Simulation summary

## C32H26O2 (space group P-1, No. 2)
r2SCAN+rVV10 results
energy separation between the two highest valence bands: 0.54 eV

## KTeOF3 (space group P42/n, No. 86)
DFT (r2SCAN) results
energy separation between the two highest valence bands: 0.00 eV

## K5Na(S2O6)2Cl2 (space group P4/mnc, No. 128)
DFT (r2SCAN) results
energy separation between the two highest valence bands: 0.00 eV

## AuScS2 (space group C2/c, No. 15)
DFT (r2SCAN) results
energy separation between the two highest valence bands: 0.06 eV

## Zn2GaO2N (space group Cmc21, No. 36)
DFT (r2SCAN) results
energy separation between the two highest valence bands: 0.00 eV

## NH4LuCl4 (space group C2/c)
r2SCAN+rVV10 results
energy separation between the two highest valence bands: 0.03 eV

## C11H9N5O8 (space group Cc, No. 9)
r2SCAN+rVV10 results
energy separation between the two highest valence bands: 0.00 eV

## Cs3NaHg2H8 (space group P-3m1, No. 164)
DFT (r2SCAN) results
energy separation between the two highest valence bands: 0.01 eV

## CsKCa2Bi2 (space group P4mm, No. 99)
r2SCAN+rVV10 results
energy separation between the two highest valence bands: 0.00 eV

## In2SiF8 (space group C2/m)
r2SCAN+rVV10 results
energy separation between the two highest valence bands: 2.24 eV

## ZnAl2(SeO3)4 (space group Pc, No. 7)
DFT (r2SCAN) results
energy separation between the two highest valence bands: 0.00 eV

## (NH4)2NaAlF6 (space group Fm-3m, No. 225)
DFT (r2SCAN) results
energy separation between the two highest valence bands: 0.00 eV

## Tl5LaSe4 (space group C2/m, No. 12)
r2SCAN+rVV10 results
energy separation between the two highest valence bands: 0.35 eV

## Pb3Bi2Po2S4 (space group R-3m, No. 166)
r2SCAN+rVV10 results
energy separation between the two highest valence bands: 0.39 eV

## BaGeF6 (space group R-3m, No. 166)
DFT (r2SCAN) results
energy separation between the two highest valence bands: 0.00 eV

## Cu3GaAl2Se6 (space group C2, No. 5)
DFT (r2SCAN) results
energy separation between the two highest valence bands: 0.06 eV

## Na2LiBiBr6 (space group R3, No. 146)
r2SCAN+rVV10 results
energy separation between the two highest valence bands: 0.37 eV

## (VO)2(SeO3)3 (space group P21/c)
DFT (r2SCAN) results
energy separation between the two highest valence bands: 0.00 eV

## C11H14O3S2 (space group P21, No. 4)
r2SCAN+rVV10 results
energy separation between the two highest valence bands: 0.22 eV

## C10H22N4O8 (space group P1, No. 1)
r2SCAN+rVV10 results
energy separation between the two highest valence bands: 0.15 eV

## BiAuO3 (space group Pbcm, No. 57)
DFT (r2SCAN) results
energy separation between the two highest valence bands: 0.71 eV

## C2H4O6P2Sn2 (space group P21/c)
r2SCAN+rVV10 results
energy separation between the two highest valence bands: 0.00 eV

## SrNb3O7N (space group Cm, No. 8)
DFT (r2SCAN) results
energy separation between the two highest valence bands: 0.75 eV

## Y2HfS5 (space group Pnma)
DFT (r2SCAN) results
energy separation between the two highest valence bands: 0.11 eV